Q: What does GGA-PBEsol give for BaSrLa₄Ca₂O₁₀ (I422, no. 97)?
A: The mean electron effective mass is 0.74 electron masses.

Q: What does TM give for ZnTaN2 (I41/amd)?
A: The density of states within about 0.2 eV of the Fermi level is 0.225 states/eV per atom.